C in Fd-3m, Mg on C's site next to interstitial C, charge -1, spin 1/2, about Cs symmetry, nucleus: Mg with 11 C at 1.88 to 2.58 Å, part of the defect, 3.57 Å from the atom with the most spin by DD-PBE0 on HSE06 geometries (remark: the isotropic part lacks core polarization) → isotropic ²⁵Mg hyperfine coupling a -0.15 MHz, axial ²⁵Mg hyperfine coupling b (A∥ = a + 2b) 0.08 MHz
magnesium oxide (MgO) in Fm-3m, #225, Rh incorporated on the Mg sublattice (Rh_Mg), charge +2, spin 1/2, about D4h symmetry, nucleus: Mg with 6 O at 2.05 to 2.15 Å, 3.03 Å from the atom with the most spin, mean of 4 alike by DD-PBE0 on HSE06 geometries (remark: the isotropic part lacks core polarization) → isotropic ²⁵Mg hyperfine coupling a -1.55 MHz, axial ²⁵Mg hyperfine coupling b (A∥ = a + 2b) -0.32 MHz
2H-aluminum nitride, Ca incorporated on the Al sublattice complexed with Mg incorporated on the Al sublattice (Ca_Al–Mg_Al), charge 0, spin 1, about Cs symmetry, nucleus: Mg with 4 N at 2.00 to 2.06 Å, part of the defect, 3.3 Å from the atom with the most spin by PBEsol on HSE06 geometries (remark: the ground state is unsure; the isotropic part lacks core polarization) → isotropic ²⁵Mg hyperfine coupling a 1.74 MHz, axial ²⁵Mg hyperfine coupling b (A∥ = a + 2b) -0.16 MHz
4H-silicon carbide in P6₃mc, #186, Mg incorporated on the Si sublattice complexed with interstitial C (Mg_Si–Cᵢ), 4H polytype, charge +1, spin 1/2, on the quasi-cubic site of Si, about Cs symmetry, nucleus: Mg with 5 C at 1.89 to 2.11 Å and 3 Si at 2.32 to 2.55 Å, part of the defect, 1.91 Å from the atom with the most spin by r²SCAN on HSE06 geometries (remark: the isotropic part lacks core polarization) → isotropic ²⁵Mg hyperfine coupling a -2.48 MHz, axial ²⁵Mg hyperfine coupling b (A∥ = a + 2b) -1.67 MHz